At the DFT (r2SCAN) level, Ga4In2N2SbAs3 (space group P1) shows a mean bond length at the As site for 4-fold coordination of 2.509 Å.
At the MACE-MPA-0 (machine-learned potential) level, AgLiPd2Zr2 (space group Amm2) shows a lowest q = 0 optical phonon frequency ν_opt (minus sign if imaginary) of -29.47 cm^-1.
At the DFT (r2SCAN) level, B2BaRh3 (space group P6/mmm) ((0001)-plane biaxial strain: +1%) shows a volume per atom of 14.3 Å^3/atom.
According to hybrid DFT (HSE06), Bi2O2S (space group Pnnm) (ε_[001] = +1%, uniaxial) has a lowest q = 0 optical phonon frequency ν_opt (minus sign if imaginary) of -30.85 cm^-1.
According to DFT (r2SCAN), CrB4 (space group Immm) (+0.8% uniaxial strain along [100]) has a density of electronic states g(E) within roughly 0.2 eV on either side of the Fermi level of 0.110 states/eV per atom, an E_strained − E_unstrained of 0.704 meV atom⁻¹ and a uniaxial tensile stress (negative in compression) of 3.687 GPa.
At the HSEsol level, PSnW2 (space group P4mm) shows a lowest q = 0 optical phonon frequency ν_opt (minus sign if imaginary) of 120.9 cm^-1.
At the rVV10 level, FScSe (space group C2/m) (biaxially strained by +2.25% in the (001) plane, cell otherwise fixed) (remark: without LO-TO splitting) shows a highest Γ-point phonon frequency of 351 cm^-1.
At the DFT (PBEsol) level, As2CaMgRb2 (space group P-4m2) shows a C33 of 37.48 GPa, a C44 of 9.79 GPa, a polycrystalline Poisson's ratio ν (Hill average) of 0.255, a speed of sound (longitudinal, polycrystalline) of 3.585 km/s, a transverse elastic wave velocity in the polycrystal of 2.054 km/s and a Debye temperature from elastic constants of 216.5 K.
At the HSE12s+SOC level, CuHfSc2 (space group P4/mmm) (ε_[001] = -0.5%, uniaxial) shows a density of electronic states g(E) within roughly 0.2 eV on either side of the Fermi level of 0.898 states/eV per atom, an average Fermi velocity of 2.735 10⁵ m/s, an E_strained − E_unstrained of 0.123 meV atom⁻¹ and a uniaxial tensile stress (negative in compression) of -0.535 GPa.
At the HLE16 level, F6IK (space group R-3) shows a one-third of the trace of the high-frequency dielectric tensor of 2.153, an orientationally averaged refractive index in the long-wavelength limit of 1.467 and a birefringence (n_e − n_o) of 0.031.
At the DFT (r2SCAN) level, InMnSn (space group P4/nmm) shows a density of electronic states g(E) within roughly 0.2 eV on either side of the Fermi level of 0.372 states/eV per atom and a largest local spin magnetic moment μ_spin of 3.939 Bohr magnetons.
At the DFT (PBEsol) level, W3V (space group Cmmm) shows a density of electronic states g(E) within roughly 0.2 eV on either side of the Fermi level of 0.481 states/eV per atom, an average Fermi velocity of 6.245 10⁵ m/s, a G_H of 128.5 GPa, a Hill-averaged Young's modulus of 335.9 GPa, a polycrystalline Poisson's ratio ν (Hill average) of 0.307 and a speed of sound (longitudinal, polycrystalline) of 5.267 km/s.
According to DFT (PBEsol), Cu3Mg2S4Te (space group R3m) (ε_[0001] = +1.5%, uniaxial) has a density of electronic states g(E) within roughly 0.2 eV on either side of the Fermi level of 0.604 states/eV per atom, an E_strained − E_unstrained of 1.158 meV atom⁻¹ and a uniaxial tensile stress (negative in compression) of 1.309 GPa.
At the PET-MAD-S 1.6 (machine-learned potential) level, PdZr8 (space group I4/mmm) shows a volume per atom of 22.0 Å^3/atom.
According to DFT (r2SCAN), NaAlSe2 (space group R3m) has an electron effective mass of 0.41 m0.
At the hybrid DFT (HSE06) level, CaAuZn2Si (space group I4mm) (-3.6% uniaxial strain along [100], other dimensions held) (remark: without LO-TO splitting) shows a highest Γ-point phonon frequency of 346 cm^-1.
At the LMBJ level, Ba2O5Sb2 (space group P21/c) shows an electron effective mass of 0.69 m0.
According to PET-MAD-S 1.6 (machine-learned potential), CaINSr (space group P-3m1) has a C44 of 28.00 GPa, a polycrystalline Poisson's ratio ν (Hill average) of 0.235, a speed of sound (longitudinal, polycrystalline) of 4.480 km/s, a transverse elastic wave velocity in the polycrystal of 2.637 km/s and a Debye temperature from elastic constants of 298.3 K.
According to SCAN, HfZrNiSi3 (space group Amm2) has a density of electronic states g(E) within roughly 0.2 eV on either side of the Fermi level of 0.592 states/eV per atom.
According to HSE06+D3(BJ), Hg3Bi2I2 (space group P-1) has a volume per atom of 36.1 Å^3/atom.
At the PET-OMat-S (machine-learned potential) level, SrMgPtGe2 (space group I-4m2) shows a C44 of 46.79 GPa, a polycrystalline Poisson's ratio ν (Hill average) of 0.259, a speed of sound (longitudinal, polycrystalline) of 4.127 km/s, a transverse elastic wave velocity in the polycrystal of 2.355 km/s and a Debye temperature from elastic constants of 282.6 K.
At the HSEsol level, AsCl3Sr3 (space group Pm-3m) shows a calculated min. direct gap of 2.356 eV.
According to HISS, Ga2In2STe3 (space group P3m1) ((0001)-plane biaxial strain: +1.5%) has a calculated min. direct gap of 1.008 eV.
At the rVV10 level, O8PtSSe (space group Cm) (biaxially strained by +1.6% in the (010) plane, cell otherwise fixed) shows a lowest q = 0 optical phonon frequency ν_opt (minus sign if imaginary) of 70.42 cm^-1.